First-principles data

orthorhombic W₃Ta₂Hf in Cmm2, orthorhombic (using the TiTa₂W₃ cell parameters) was studied in r2SCAN meta-GGA, where its electronic DOS in a window of about ±0.2 eV centered on the Fermi energy equals 0.834 states/eV per atom, its directionally averaged bare plasma frequency equals 6.027 eV and its ⟨ρλ⟩ (orientational average) equals 8.209 10⁻¹⁶ Ω m². LaY2NC2 in P-3m1 (-1% biaxial strain in the (0001) plane) was studied in HSE06 hybrid DFT, where its electronic DOS in a window of about ±0.2 eV centered on the Fermi energy equals 0.812 states/eV per atom, its E_strain equals 2.619 meV per atom and its mean biaxial stress (tension positive) equals -2.501 GPa. Nb2CuCS2 in P3m1 (-1.5% biaxial strain in the (11-20) plane, other dimensions held) was studied in TM, where its electronic DOS in a window of about ±0.2 eV centered on the Fermi energy equals 0.261 states/eV per atom. Within mBEEF, La2BiO2 in I4/mmm is found to have an electronic DOS in a window of about ±0.2 eV centered on the Fermi energy of 0.153 states/eV per atom. Within optB88-vdW, Zr2SSeTe2 in P3m1 (+1.6% uniaxial strain along [11-20]) is found to have an electronic DOS in a window of about ±0.2 eV centered on the Fermi energy of 0.522 states/eV per atom, an E_strain of 1.138 meV per atom and a uniaxial stress σ (positive in tension) of 0.967 GPa. rhombohedral GePb₉ in R3m, rhombohedral was studied in DFT (PBEsol) (remark: doubtful), where its electronic DOS in a window of about ±0.2 eV centered on the Fermi energy equals 0.297 states/eV per atom. Within HISS, orthorhombic Ti₂N in Pnnm, orthorhombic (using the Zr₂N cell parameters) is found to have an electronic DOS in a window of about ±0.2 eV centered on the Fermi energy of 0.412 states/eV per atom. Within rMS-RPBEl, trigonal CuAgPd in P3m1, trigonal is found to have an electronic DOS in a window of about ±0.2 eV centered on the Fermi energy of 0.409 states/eV per atom and a mean magnitude of the group velocity on the Fermi surface of 7.451 10⁵ m/s.